a C dangling bond (backed by three Si) with As in place of the C near the interface of SiO2 on the polar faces of 4H-SiC, 1.0 Å into the 4H-SiC from interface 2, the C face, (000-1), of 4H-SiC against SiO2 / hybrid DFT (HSE06) (remark: one site in one model; not checked against measurements) / passivation reaction energy (negative if exothermic) exchanging atoms with grey As and graphite (Fermi level at mid-gap of 4H-SiC): -0.39 eV